DFT results

Formula	Case	Method	Remark	Thermochemical threshold energy at 0 K [eV]
the gas-phase dissociative electron attachment e⁻ + SiHEt2 → SiHEt⁻ + C2H5	-	B2GP-PLYP-D3(BJ)//ωB97X-D3(BJ)	not checked against measurements	1.83
the gas-phase dissociative ionization e⁻ + C2F → C2 + F⁺ + 2 e⁻	parent molecule: fluoroethynyl radical	r²SCAN-D4//ωB97X-D3(BJ)	not checked against measurements	22.49
the gas-phase dissociative electron attachment e⁻ + Si(SiH3)F → Si(SiH3)⁻ + F	-	CCSD(T)//ωB97X-D3(BJ)	not checked against measurements	4.21
ionizing electron–SnCl(NH$_{2}$)$_{3}$ collision producing SnCl(NH$_{2}$)$_{2}$ + NH$_{2}$⁺ + 2e in the gas phase	-	B2GP-PLYP-D3(BJ)//ωB97X-D3(BJ)	not checked against measurements	14.12
dissociative ionization of gas-phase NbFCl$_{4}$ by electron impact to give NbFCl$_{3}$⁺ + Cl + 2e⁻	-	PBE0-D3(BJ)//ωB97X-D3(BJ)	not checked against measurements	10.93
gas-phase ion-pair formation e⁻ + SH(NEt2) → S(NEt2)⁺ + H⁻ + e⁻	-	CCSD(T)//ωB97X-D3(BJ)	not checked against measurements	9.58
the gas-phase ion-pair formation e⁻ + MoO(acac)2 → MoO(acac)⁺ + acac⁻ + e⁻	acac: acetylacetonato	B2GP-PLYP-D3(BJ)//ωB97X-D3(BJ)	not checked against measurements	8.16
gas-phase dissociative ionization e⁻ + n-C5H12 → CH3CH2CH2CH2CH2 + H⁺ + 2 e⁻	parent molecule: pentane	ωB97M-V//ωB97X-D3(BJ)	-	17.75
gas-phase ion-pair formation e⁻ + ZnMe2 → ZnMe⁺ + CH3⁻ + e⁻	-	PBE0-D3(BJ)//ωB97X-D3(BJ)	not checked against measurements	10.42
gas-phase electron-impact dissociative ionization Fe(OH) + e⁻ → Fe⁺ + OH + 2e⁻	-	CCSD(T)//ωB97X-D3(BJ)	not checked against measurements; a ground state's spin is unsure	11.34
e + CF$_{3}$CF$_{2}$CH$_{3}$ → CF$_{3}$ + CH$_{3}$CF$_{2}$+ + 2e (dissociative ionization, gas phase)	parent molecule: 1,1,1,2,2-pentafluoropropane	B2GP-PLYP-D3(BJ)//ωB97X-D3(BJ)	this method's mean absolute error is over its lab check's limit	11.72
dissociative ionization of gas-phase ReBr$_{2}$ by electron impact to give ReBr⁺ + Br + 2e⁻	-	CCSD(T)//ωB97X-D3(BJ)	not checked against measurements	11.66